compound & system & functional & remark & result \\
\hline
P diffusion along the coincidence interface of Rh(111) with β-Si3N4(0001) & matched at 25:3 surface cells, rotated by 30°, Si3N4 strained by 2% and 2% & RPBE & the same calculation in r2SCAN missed its lab check; an idealized interface & energy of the substitutional P above the most stable state of P there 0.00 eV; energy of the pair of substitutional P and a vacancy on Rh sites above the most stable state of P there 0.84 eV; energy of the P interstitial or interstitialcy above the most stable state of P there 0.96 eV \\
P diffusion along the coincidence interface of Cu(111) with Si-terminated 3C-SiC(111) & matched at 13:9 surface cells, rotated by 13.9°, SiC strained by -1.4% and -1.4% & r²SCAN & this method missed its lab check; an idealized interface & energy of the substitutional P above the most stable state of P there 0.00 eV; energy of the pair of substitutional P and a vacancy on Cu sites above the most stable state of P there 0.83 eV; energy of the P interstitial or interstitialcy above the most stable state of P there 2.11 eV \\